Calculated properties

Calculations on the homogeneous gas reaction WOF4 + HCl → W(OH)ClF4 (addition route) with ωB97X-D3(BJ) yield a Hirshfeld charge on the W in the product of 0.89 e. With hybrid DFT (HSE06), we obtain for Al hopping between interstitial positions in hafnon (hafnium orthosilicate) (path: the lowest for long-range travel along one line, charge +3) (remark: not checked against measurements) a migration barrier of 0.54 eV, a migration volume (positive if pressure raises the barrier) of 2.5 Å³, a slope of the migration barrier with tensile biaxial strain in the (001) plane of -83 meV/% and a slope of the migration barrier with tensile strain under uniaxial stress along [100] of -40 meV/%. With ωB97M-V//ωB97X-D3(BJ), we obtain for the gas-phase dissociative ionization e⁻ + HSCH2CH2SH → CH2SH⁺ + CH2SH + 2 e⁻ (parent molecule: 1,2-ethanedithiol) (remark: not checked against measurements) a thermochemical threshold energy at 0 K of 10.78 eV. Calculations on a Si vacancy adjacent to a Si vacancy in diamond cubic elemental silicon (charge -1, spin 1/2, about Cs symmetry, nucleus: Si with 4 Si at 2.36 Å, 9.69 Å from the atom with the most spin) with hybrid DFT (HSE06) (remark: the ground state is unsure; may not be the lowest state of this charge; may be spin-contaminated; not the lowest state that a search found; the isotropic part lacks core polarization) yield a principal ²⁹Si hyperfine value (smallest in size) of 19.8 MHz, a principal ²⁹Si hyperfine value (middle in size) of 20.8 MHz and a principal ²⁹Si hyperfine value (largest in size) of 32.6 MHz. With RPBE + transition-state theory with r²SCAN vibrations, we obtain for NbSi2 (P6222) (0.2 at.% excess Si) (remark: the same calculation in r2SCAN missed its lab check on diffusion in compounds; a lower path may exist) a Arrhenius activation energy at 300 °C of the net-transport (not tracer) diffusivity of Si (along c) of 2.68 eV, a log10 of the net-transport (not tracer) diffusivity of Si in cm²/s at 100 °C (along c) of -37.8, a log10 of the net-transport (not tracer) diffusivity of Si in cm²/s at 300 °C (along c) of -25.1 and a log10 of the net-transport (not tracer) diffusivity of Si in cm²/s at 400 °C (along c) of -21.6. With transition-state theory on r²SCAN+rVV10, we obtain for B2H6 adsorbed on amorphous Si2N2O with 1.7 NH2, 3.4 OH and 3.4 NH per nm² (1.18 nm² cell, gas at 10 Pa) (remark: not checked against measurements; one patch of a glass that a learned potential made; the slab has a lower form) a log10 of the equilibrium fractional coverage by the intact molecule, ignoring reactions (250 °C) of -7.6. With HSE06 on r²SCAN geometries, we obtain for an O atom (bonded to 1 In and 2 Ga; 3.83 Å from the defect) at interstitial H (charge +1; as a hydroxyl; nearest metals Ga at 2.3 Å, Ga at 2.5 Å, Zn at 2.6 Å, In at 2.7 Å and Zn at 3.2 Å) in amorphous In-Ga-Zn oxide (In:Ga:Zn = 2:2:1) (remark: such values missed their lab check; a learned potential made the glass) a quadrupole coupling C_Q of ¹⁷O of 4.11 MHz. With RPBE//r²SCAN+rVV10, we obtain for the reaction Cl* + H* → HCl(g) (recombinative desorption) at the two atoms of one dimer (Ge-Cl and Ge-H) on otherwise clean Ge(001)-2×1, strained by +1.5% in its plane (2.64 nm² cell) (remark: not checked against measurements) a reaction energy (to the separated products) of 1.29 eV, a reaction energy (to the adsorbed products, before desorption) of 1.35 eV and a desorption energy of the gaseous product of -0.05 eV. Calculations on a random atom in low-density amorphous InGaZnO4 (4.75 g/cm³) (pristine) with r²SCAN ΔSCF (remark: not checked against measurements; a learned potential made the glass) yield a core-level Ga 2p binding-energy shift (relative to its element's mean in the defect-free film, mean over 16 sites) of -0.18 eV, a core-level Ga 2p binding-energy shift (relative to its element's mean in the defect-free film, lowest of 16 sites) of -0.65 eV, a core-level Ga 2p binding-energy shift (relative to its element's mean in the defect-free film, highest of 16 sites) of 0.31 eV, a scatter (1σ) of the core-level Ga 2p binding-energy shift (over 16 sites) of 0.26 eV, a core-level In 3d binding-energy shift (relative to its element's mean in the defect-free film, mean over 16 sites) of -0.10 eV and a core-level In 3d binding-energy shift (relative to its element's mean in the defect-free film, lowest of 16 sites) of -0.51 eV. Calculations on a single gas-phase pair of neutral B and Na atoms (lowest-lying state found, measured from the free-atom dissociation limit) with scalar-relativistic Hartree-Fock (remark: not checked against measurements) yield an interaction energy (0.25 Å apart) of 886.3 eV, an interaction energy (0.3 Å apart) of 629.2 eV, an interaction energy (0.35 Å apart) of 458.4 eV, an interaction energy (0.4 Å apart) of 334.3 eV, an interaction energy (0.45 Å apart) of 245.0 eV and an interaction energy (0.5 Å apart) of 181.2 eV. Calculations on SiCl2SiCl3(ads) on TiSi(210) (Si-term., b < c < a) with rev-vdW-DF2 yield a net Bader charge on the adsorbate of -0.85 e, a work function change on adsorption (one adsorbate per 0.97 nm²) of 0.28 eV and a highest harmonic wavenumber of the adsorbate of 553 cm-1. With LAK on r²SCAN geometries, we obtain for an O atom (bonded to 1 In, 1 Ga and 1 Zn; to 1 In, 2 Ga and 1 Zn without the defect; 2.56 Å from the defect) at an O vacancy (charge 0; the missing O was bonded to 1 In, 1 Ga and 1 Zn; nearest metals Zn at 1.5 Å, Ga at 1.7 Å, In at 2.1 Å, Ga at 2.9 Å and Zn at 3.5 Å) in amorphous In-Ga-Zn oxide (In:Ga:Zn = 2:1:1) (remark: such values missed their lab check; a learned potential made the glass) a quadrupole coupling C_Q of ¹⁷O of -3.74 MHz.